1. CaPt6B2 (No. 162), neutral boron-site vacancy, 27-atom supercell: hybrid DFT (HSE06) mean density of states in a window of roughly ±0.4 eV centred on E_F 0.283 states/eV per atom
2. Au4Cu2Li2Zn (No. 12): PET-OMAD-S (machine-learned potential) average volume per atom 14.4 Å³/atom